crystal  system  functional  remark  Hirshfeld charge on the W atom [e]  Hirshfeld charge on the O atom [e]  Hirshfeld charge on the Cl atom [e]  Hirshfeld spin population on the W atom  Hirshfeld spin population on the O atom  Hirshfeld spin population on the Cl atom
gaseous WOCl⁻  triplet, anion of: chlorooxotungsten  ωB97X-D3(BJ)  a ground state's spin is unsure  -0.16  -0.46  -0.38  2.04  -0.06  0.02